DFT results

Q: What does r2SCAN give for an O atom (bonded to 1 In, 1 Ga and 1 Zn; 3.10 Å from the defect) at interstitial H (charge +1; as a hydroxyl; nearest metals Zn at 2.5 Å, Zn at 2.5 Å, In at 2.8 Å, Zn at 3.4 Å and In at 3.5 Å) in low-density amorphous InGaZnO4 (5.53 g/cm³) (remark: such values missed their lab check; a learned potential made the glass)?
A: The ¹⁷O quadrupole coupling constant (C_Q) is 4.61 MHz and the asymmetry ηQ of the quadrupole coupling tensor is 0.59.

Q: What does PBEsol give for the band of the O-H stretch of hydrogen-bonded OH bonded to Si (the higher in wavenumber of 2 such; one mode per cell) at the reacting site before the step O-Hf(C5H5)(NMe2)2* → O-HfH(C5H5)(NMe2)* + MeN=CH2 (earlier: HfCp(NMe2)3 binds at O-H and loses NMe2 as HNMe2) on α-cristobalite SiO2(101) slab bearing 4.9 single silanols (≡Si-OH) per square nanometer of surface (cell covering 1.6 square nanometres)?
A: The average length of the stretching bonds is 1.005 angstrom.